DFT results

When the gas-phase reaction SiCl3(NEtMe) → SiCl3 + NEtMe is calculated with a collision-limit estimate on ωB97M(2)//PBE0-D3(BJ) (remark: not checked against measurements), the log10 of the upper-bound first-order rate constant (s⁻¹) in the high-pressure limit at 200 °C is -26.0, the log10 of the upper-bound first-order rate constant (s⁻¹) in the high-pressure limit at 300 °C is -18.0 and the log10 of the upper-bound first-order rate constant (s⁻¹) in the high-pressure limit at 400 °C is -12.4.
When a film of titanium-terminated, (111)-oriented rock-salt TiN, 7 atomic planes thick, between two (110) faces of C11b-phase MoSi2 (lowest layer named first, shared in-plane supercell holding 3:7:3 surface cells, peak strain 0.8%, angle between close-packed rows across the lower interface 19°, across the upper 19°) is calculated with r2SCAN + Landauer transport (remark: this method missed its lab check on sharp joins of pure metals; an idealized interface; sensitive to the cell, as the crystal has few channels), the RA is 10.8 fΩ m², the R̄ is 54.9 % and the Landauer–Büttiker conductance per unit area is 0.05064 ×10¹⁵ S/m².
When MoOCl4 adsorbed on the hydroxylated monoclinic ZrO2 (-111) surface (4.5 bridging OH/nm²) (molecular adsorption, coverage 0.75 nm⁻²) is calculated with rev-vdW-DF2//r2SCAN+rVV10 (remark: not checked against measurements; a bond of the surface opens), the adsorption energy E_ads (negative = exothermic) is -2.03 eV.
We ran DFT-r2SCAN on Mg/Si co-substituted wurtzite AlN with cation-site fractions of 16.7% Mg and 16.7% Si ((0001) film, equibiaxial strain +3%, one SQS realization (Al32Mg8Si8N48), single polarization domain) (remark: not checked against measurements) and found that its piezoelectric modulus e33 is 2.02 C/m2, its piezoelectric modulus e31 is -0.38 C/m2, its piezoelectric modulus e15 is -0.08 C/m2 and its piezoelectric modulus e31,f of a laterally clamped film is -1.15 C/m2.
We ran a collision-limit estimate on PBE0-D3(BJ) on the gas-phase reaction Si(NMe2)2(OiPr)2 → Si(NMe2)2(OiPr) + OiPr (remark: not checked against measurements) and found that its log10 of the upper-bound first-order rate constant (s⁻¹) in the high-pressure limit at 200 °C is -33.3, its log10 of the upper-bound first-order rate constant (s⁻¹) in the high-pressure limit at 300 °C is -23.8 and its log10 of the upper-bound first-order rate constant (s⁻¹) in the high-pressure limit at 400 °C is -17.1.
When a pair of neutral Si and As atoms in vacuum (b = 0 trajectory on the lowest electronic state found, as a function of relative translational energy) is calculated with scalar-relativistic ωB97M-V (remark: not checked against measurements), the minimum approach distance at an energy of 1 eV is 1.639 Å, the minimum approach distance at an energy of 3 eV is 1.572 Å, the minimum approach distance at an energy of 10 eV is 1.426 Å, the minimum approach distance at an energy of 30 eV is 1.215 Å, the minimum approach distance at an energy of 100 eV is 0.931 Å and the minimum approach distance at an energy of 300 eV is 0.702 Å.
When the reaction Al(CH3)2* → Al(CH3)* + CH3* on Ni(111) is calculated with harmonic transition-state theory on rev-vdW-DF2 (remark: this method missed its lab check on barriers), the log₁₀ of the forward rate constant kf (s⁻¹) at 200 °C is 12.2, the log₁₀ of the forward rate constant kf (s⁻¹) at 300 °C is 12.3, the log₁₀ of the forward rate constant kf (s⁻¹) at 400 °C is 12.3 and the log10 of the backward rate constant in site⁻¹ s⁻¹ at 300 °C and unit coverages is 8.1.
We ran rev-vdW-DF2 on one Ag atom on suspended single-layer 1H-TaS2 with one O substituting for S on the upper side (adatom arriving from the upper side, at its relaxed position) (remark: the same calculation in r2SCAN+rVV10 missed its lab check) and found that its height above the mid-plane of the sheet is 3.05 Å.
We ran ωB97M-V/SMD//B3LYP-D4 on the aqueous cleavage of the Si-O bond of Si(OPO(OH)2)(OSiH3)2-OSiH3 (a cluster model of SiO2) by HF2⁻ (plus 3 explicit H2O, etchant conc. 1 M, proceeding associatively) (remark: this method missed its lab check) and found that its ΔG‡ at 25 °C (maximum rise in G from the reactants or any prior minimum) is 27.1 kJ/mol and its log₁₀(k_TST/s⁻¹) per bond (25 °C, [etchant] = 1 M) is 8.0.
When isolated Zn atom on free-standing monolayer 1H-MoS2 with one ring bounded by three vacant S columns (adsorbed state, 75-atom supercell of the sheet) is calculated with HSE06+rVV10 on r2SCAN+rVV10 geometries, the E_HOMO vs. vacuum level on the side with the atom is -5.81 eV and the LUMO level, with the atom-side vacuum level as zero is -4.66 eV.
When the gas-phase dissociative ionization e⁻ + SiH2Me2 → SiH2Me + CH3⁺ + 2 e⁻ is calculated with PBE0-D3(BJ)//ωB97X-D3(BJ) (remark: not checked against measurements), the thermodynamic energy threshold E_thr at 0 K is 13.69 eV.
We ran HISS on a stack of HfO2/SiO2 on Si(001) (model 2) (interface 1, the upper (001) face of Si against SiO2) (remark: one small model of the interface; the same calculation in HSE06 missed its lab check) and found that its VBO (VBM of Si minus VBM of amorphous SiO2) is 4.47 eV and its CBO, CBM of a-SiO2 minus CBM of Si is 2.67 eV.
When the initial uptake of bis(cyclopentadienyl)dimethylhafnium after the inhibitor 3-hexyne (100 Pa; a layer with a one-molecule gap in each cell wherever it stays) on bare W(110) versus amorphous Si3N4 with 4.3 NH2 and 4.3 NH per nm² (precursor at 10 Pa) is calculated with transition-state theory on rev-vdW-DF2//r2SCAN+rVV10 (no better than guessing on published processes) (remark: this method missed its lab check on sticking probabilities; first steps on ideal surfaces, not a film's selectivity; one patch of a glass that a learned potential made; the slab has a lower form; this approach missed its lab check on selectivity; uptake on W(110) is rough), the log10 of the uptake rate ratio of W(110) to Si3N4 at 150 °C is -21.9 and the log10 of the uptake rate ratio of W(110) to Si3N4 at 250 °C is -18.3.
We ran ωB97M-V//r2SCAN+rVV10 on SiH3(NMe2) adsorbed on β-Si3N4(0001) with 6.0 F and 6.0 NH per nm² (molecular adsorption, coverage 0.67 nm⁻²) (remark: not checked against measurements) and found that its adsorption energy E_ads (negative = exothermic) is -0.56 eV.
We ran HSE06 (partly with r2SCAN force constants) + T-matrix on iodine on a lattice site in Si (defect charge of +1) (remark: not checked against measurements; rough, as its electronic state depends on the k-points) and found that its resonance frequency for phonon scattering is 2.1 THz.
When AlHCl2/γ-TiAl(110) (Al-terminated) is calculated with detailed balance with unit sticking on optB88-vdW//rev-vdW-DF2 (remark: the same calculation in rev-vdW-DF2 missed its lab check on binding energies), the log10 of the thermal desorption rate constant k_des in s⁻¹ at 200 °C is -2.6, the log10 of the thermal desorption rate constant k_des in s⁻¹ at 300 °C is 0.8 and the log10 of the thermal desorption rate constant k_des in s⁻¹ at 400 °C is 3.1.